{"compound": "Na₂ZrF₆", "space_group": "P2₁/c, no. 14", "method": "PBE0", "net spin moment [Bohr magnetons per atom]": 0.00}
{"compound": "Sr2BeSi2O7", "space_group": "P-421m", "method": "hybrid DFT (HSE06)", "calculated bandgap [eV]": 6.80}
{"compound": "CaSn₄Te₅", "space_group": "Immm, no. 71", "system": "temperature: 300", "method": "Boltzmann equation in r²SCAN+rVV10", "r2SCAN BTE lattice thermal conductivity at 300 K, averaged over x, y and z [W m-1 K-1]": 1.28, "κ_lat along the lowest-conductivity axis (T = 300 K, r2SCAN+rVV10) [W m-1 K-1]": 0.87, "lattice thermal conductivity anisotropy κ_max/κ_min at 300 K (dispersion-corrected r2SCAN)": 2.13, "mean relative phonon linewidth at 300 K (dispersion-corrected r2SCAN) [%]": 5.5, "ratio of coherence conductivity κc to total lattice thermal conductivity κL at 300 K (BTE with the r2SCAN functional) [%]": 26.65}
{"compound": "ZnAs", "space_group": "Pbca, no. 61", "system": "(111) slab", "method": "DFT (r2SCAN)", "surface formation energy [J m⁻²]": 0.53}
{"compound": "Sc₅Ge₃", "space_group": "P6₃/mcm, no. 193", "system": "(0001) slab", "method": "DFT (r2SCAN)", "surface formation energy [J m⁻²]": 1.36}
{"compound": "AgMg₂InSe₄", "space_group": "Pmn2₁, no. 31", "system": "pair: Ag Mg", "method": "PET-MAD scaled to r²SCAN, in a cluster expansion on structures that the potential relaxed and DFT didn't", "order–disorder transition temperature from an MLIP-based cluster expansion scaled to DFT [K]": 740, "complete disordering temperature (MLIP-based cluster expansion, scaled to DFT) [K]": 1130, "fractional antisite occupancy at 1000 K from a cluster expansion fitted to a machine-learning interatomic potential and scaled to DFT [%]": 58.3, "DFT-scaled ordering energy (ML potential cluster expansion) [meV atom⁻¹]": 20}
{"compound": "Zr₃WN₆", "space_group": "Cmc2₁, no. 36", "method": "r²SCAN+rVV10", "modulus of rigidity (G) [GPa]": 84, "Young modulus [GPa]": 219}
{"compound": "Pb7GeO16", "space_group": "Immm", "method": "HSEsol", "density [g/cm³]": 9.52, "energy above the convex hull of competing phases [meV atom⁻¹]": 40}